At the r2SCAN molecular dynamics level, the recoil ejection of SiF from the surface of Si(100)-(2×1):H surface (one H per dimer atom) after substitution of F for H at 0.8 sites/nm² (center-of-mass impulse on SiF along the outward normal, with its Si atom 1.51 Å below the highest atom and 3 Si-Si bonds to the substrate, cell area 1.18 nm², T = 0 K) (remark: this method missed its lab check on differences between elements' cohesive energies; the threshold for a recoil of one of its atoms alone could be quite different) shows a threshold recoil energy of 8.46 eV and a ratio of the threshold recoil energy to the frozen-atom removal energy of 1.32.